C₈H₁₀FeO₄ (space group P1̄); r2SCAN+rVV10; per-atom electron population of the occupied O(2p) states: 4.7; band center ε_2p − E_VBM of occupied O states: -5.93 eV